First-principles data

With GFN1-xTB (tight binding), we obtain for ordered Sn0.5Si0.4Ge0.1 (R3m, rhombohedral) a ΔH_mix relative to SnGe (R3m) and SnSi (R3m) of -7.398 meV/atom.